At the DFT-r2SCAN level, YNi₄P₂ (P4₂/mnm) shows a plasma energy ħω_p along a of 2.4 eV and a c-axis plasma frequency of 3.0 eV. According to HSE06 + spin-orbit coupling, negative charge carriers (e⁻) in Cs₂UO₄ (I4/mmm) has a Seebeck coefficient S at T = 600 K and doping concentration 1e+18 cm⁻³ of -680 μV K⁻¹, a Seebeck coefficient S at T = 600 K and doping concentration 1e+19 cm⁻³ of -481 μV K⁻¹, a Seebeck coefficient S at T = 600 K and doping concentration 1e+20 cm⁻³ of -284 μV K⁻¹ and a Seebeck coefficient S at T = 600 K and doping concentration 1e+21 cm⁻³ of -110 μV K⁻¹.